Calculated properties

We ran ωB97M-V/SMD//B3LYP-D4 on neutral Ge–Si bond hydrolysis in Ge(SiH3)(OH)2–SiH3 (SiGe cluster model) in water (1 further explicit water, in pure water, direct path with no adduct) (remark: this method missed its lab check) and found that its electronic energy of the pre-reaction complex with respect to the separated reactants is -33.2 kJ/mol, its electronic energy of the transition state in which Ge-O forms, Ge-Si breaks and one H is transferred, measured from the separated reactants is 129.6 kJ/mol and its E_el(product complex) − E_el(separated reactants) is -44.9 kJ/mol.
When Ca substituting for Y (CaY) in trigonal YOF is calculated with DFT-r2SCAN, the QTAIM charge of the Ca atom with the defect in the +2 charge state is 1.64 e and the QTAIM charge of the Ca atom with the defect in the -1 charge state is 1.63 e.
When the reaction Si-O + HCl → Si-Cl + H-O of one molecule with one Si-O bond in BSG (Si30B8O72, B:Si = 4:15) (at one 1.62 Å bond picked as typical, with the attacked Si bonded to 4 O, and the leaving O to 2 Si at an angle of 130° to the bond) is calculated with r2SCAN on r2SCAN+rVV10 geometries (remark: the same calculation in r2SCAN+rVV10 missed its lab check on reaction energies; the glass is a bond-switching model), the ΔE_rxn (vs. free molecule + empty glass, negative = favourable) is 1.04 eV.
When the reaction Co* + PEt3(g) → Co(PEt3)* at the added Co atom (originally bonded to 4 Cl) on (10-14) CoCl2 with one additional CoCl2 unit (1.49 nm² cell) is calculated with HSE06-D3(BJ)//r2SCAN+rVV10 (remark: not checked against measurements), the ΔE_uptake of the ligand is -2.31 eV.
We ran LAK on r2SCAN geometries on α-Ga2O3 (R-3c) doped with H on 2.08% of the O sites (1.3×10²¹ cm⁻³) (periodic array of neutral dopants, at the undoped r2SCAN lattice, no spin-orbit coupling) (remark: not checked against measurements) and found that its number of conduction-band electrons per donor is 1.
When the aqueous cleavage of the Si-O bond of Si-OH at a corner of the cage Si4O6, whose other corners bear H (a cluster model of SiO2) by HF2⁻ (3 further explicit waters, etchant at 1 mol/L, associative path) is calculated with ωB97M-V/C-PCM//B3LYP-D4 (remark: this method missed its lab check), the ΔG_PC relative to isolated reactants (T = 25 °C) is -5.6 kJ/mol.
When the reaction Si-O + H2S → Si-SH + H-O of one molecule with one Si-O bond in SiOCN (amorphous, 11 at% H, model formula Si40O40N18C10H14) (mean over 3 typical bonds) is calculated with rev-vdW-DF2 on r2SCAN+rVV10 geometries (remark: barely checked against measurements; the glass is a bond-switching model; probably about 0.2 eV too low, to judge by coupled cluster on molecules; at some sites the attacked bond doesn't fully break), the transition-state energy relative to the gas-phase molecule and pristine glass is 2.43 eV and the activation energy E_a from the lowest-energy pre-reaction state at the bond is 2.34 eV.
When a Zn atom (bonded to 4 O at 1.94 to 2.01 Å) (the lower in coupling of 2 such) in a-InZnO (In:Zn = 1:5) (defect-free, quenched sample 6) is calculated with DFT-r2SCAN (remark: such values missed their lab check; a learned potential made the glass; the sign means little, as η is near 1), the ⁶⁷Zn NMR quadrupolar coupling parameter C_Q is -12.3 MHz and the electric-field-gradient (EFG) asymmetry η is 0.97.
When the reaction [NbO(OH)3(H2O)2] + C2H4O2 ⇌ [NbO(C2H3O2)(OH)2(H2O)2] + H2O in aqueous solution (ligand, in any protonation state: acetate) is calculated with LC-ωPBE-D3(BJ)/SMD//B3LYP-D4 with no outer waters (remark: not checked against measurements, and ωB97M-V/SMD's mean absolute error on binding constants is 9.3 log units), the log K_eq at 25 °C is 2.5.
When Ag on Cd's site next to interstitial H in zinc-blende CdTe (space group F-43m) (charge 0, C3v symmetry, local vibrational mode: the highest of 2, mainly a stretch of Te-H) is calculated with DFT-r2SCAN, the change in harmonic wavenumber upon deuteration at the defect's H site is -506.0 cm⁻¹ and the harmonic isotopic frequency ratio ω_H/ω_D (D substituted for the H atom of the defect) is 1.408.
We ran DFT-r2SCAN on an O atom (bonded to 1 In and 2 Ga; 3.79 Å from the defect) at interstitial H (charge +1; as a hydroxyl; nearest metals Zn at 2.3 Å, Zn at 2.5 Å, In at 2.6 Å, In at 2.8 Å and In at 2.8 Å) in amorphous InGaZnO_x (In/Ga/Zn molar ratio 3/1/1) (remark: not checked against measurements; a learned potential made the glass; includes a lasting rearrangement of the glass; without the cell's charged background, about 0.2 eV higher per unit of positive charge; with the core hole its sign may differ) and found that its O 1s XPS binding energy shift (initial-state approximation) referenced to the mean of all O sites in the defect-free film is 0.22 eV and its initial-state O 1s core-level shift (CLS) from the same atom's binding energy in the pristine structure is 0.37 eV.
When Au substituting for Al (AuAl) in ordered AlSb0.5As0.5 (space group P-4m2, #115) (an ordered alloy) is calculated with DD-RSH-CAM (remark: this charge state isn't settled), the nearest-neighbour distance d_NN of Au (neighbour: As), charge +1 is 2.51 Å and the Au dopant offset from the lattice site at q = +1 is 0.25 Å.